First-principles data

HSEsol predicts that anti-K2NiF4-type Sr4Sb2O has a theoretical smallest direct gap of 1.602 eV.
WC gives B1 Pt6 Ti2 (Fm-3m) an energy of formation of -0.58 eV/atom.
r2SCAN+D3(BJ) gives C6H14As4O4Te2 (P-1) a density of 2.638 g/cm³, a mean distance to the nearest neighbour of 1.405 Å, a lattice constant a of 5.972 Å, a lattice constant b of 7.812 Å, a lattice constant c of 10.45 Å and a mean distance from the As site to its 2 nearest neighbours of 1.516 Å.
r2SCAN+D3(BJ) predicts that Ga2 S1 Te1 (R3m) (-2% [1-100] uniaxial strain) has an energy relative to the unstrained cell of 2.846 meV/atom and a uniaxial stress, positive in tension of -1.708 GPa.
LAK predicts that Hf3 Mo4 (I4/mmm) has a density of states within about 0.2 eV of the Fermi level of 1.260 states/eV per atom.
EAM (force field) gives Ti5Mg2 (C2/m) (+0.75% uniaxial strain along [010]) a volume of 19.1 Å³/atom.
r2SCAN meta-GGA predicts that Er1 O8 Tl3 V2 (P-3m1) has an energy of formation of -2.41 eV/atom.
rMS-RPBEl gives Ga1 Pu1 (I4/mmm) (+2.25% [110] uniaxial strain) a net moment of 2.75 μB/atom.
MACE-MPA-0 (machine-learned potential) predicts that L12 CrPt3 (Pm-3m) has a shear modulus (Hill average) of 105.1 GPa, a Young's modulus (Hill average) of 276.3 GPa, an elastic constant C11 of 357.2 GPa, an elastic constant C12 of 194.4 GPa, an elastic constant C44 of 124.6 GPa and a Poisson's ratio (Hill average) of 0.315.
HSE06 hybrid DFT predicts that Br6 Cd1 Sb1 Tl1 (P312) has an energy of formation of -0.89 eV/atom.
r2SCAN meta-GGA predicts that strontium metavanadate (SrV2O6) (P-31m) has a hole mass (harmonic mean over directions) of 1.151 m_e.
r2SCAN meta-GGA predicts that Cr2 Ta5 (R-3m) has a volume of 16.2 Å³/atom.